Calculations on Si self-diffusion along the Σ3 (112)[1-10] symmetric tilt grain boundary in diamond-cubic Si (charge 0) with r2SCAN (remark: not checked against measurements) yield an energy barrier for silicon-vacancy migration parallel to [1-10] of 1.04 eV, an energy barrier for silicon-vacancy migration parallel to [11-1] of 1.43 eV, an energy barrier for migration of silicon self-interstitials parallel to [1-10] of 0.42 eV and an energy barrier for migration of silicon self-interstitials parallel to [11-1] of 1.56 eV.